Within RPBE//rev-vdW-DF2, the elementary step HCHO* → HCO* + H* on C2H5-covered Ru(0001) with 5.9 preadsorbed C2H5 per nm² (A = 1.02 nm²) (remark: any barrier to entering the layer is left out) is found to have a transition-state energy referenced to the vapour-phase reactant of 0.43 eV.